Ga6AsN5 (space group P31m) by PET-MAD-S 1.6 (machine-learned potential) -> G_H 88.85 GPa, VRH-averaged elastic modulus E 224.4 GPa, highest phonon frequency at q = 0 for the cell used in the calculation 651.3 cm⁻¹, enthalpy of mixing ΔH_mix from the P63mc end members GaN and GaAs 167.3 meV per atom, isotropic Poisson ratio (VRH) 0.263, Vickers hardness (empirical model) 13.42 GPa
tantalum niobium oxide (TaNb3O8) (space group Cmmm) by SevenNet-l3i5 (machine-learned potential) -> G_H 67.84 GPa, VRH-averaged elastic modulus E 185.5 GPa